Simulation summary

## Y<sub>2</sub>ScInO (space group #123)
mBEEF results
formation energy per atom: -1.56 eV per atom

## Fe<sub>3</sub>CoSn<sub>8</sub> (space group #89)
r2SCAN results
formation energy per atom: 0.17 eV per atom

## NiGaAs (space group #129)
GAM results
formation energy per atom: -0.18 eV per atom

## LiBaInSb<sub>2</sub> (space group #119)
MS2 results
remark: doubtful: it includes the strain energy of another functional's geometry
formation energy per atom: -0.70 eV per atom

## Fe<sub>5</sub>CoTe<sub>6</sub> (space group #148)
r2SCAN results
formation energy per atom: 0.08 eV per atom

## RbTlCu<sub>2</sub>I<sub>4</sub> (space group #23)
PBEsol+D3(BJ) results
remark: doubtful: it includes the strain energy of another functional's geometry
formation energy per atom: -0.66 eV per atom

## Pd3Al2 (space group I4/mmm)
optB88-vdW results
remark: doubtful: it includes the strain energy of another functional's geometry
formation energy per atom: -0.82 eV per atom

## CdIn<sub>2</sub>SiO<sub>6</sub> (space group #148)
r2SCAN results
formation energy per atom: -1.95 eV per atom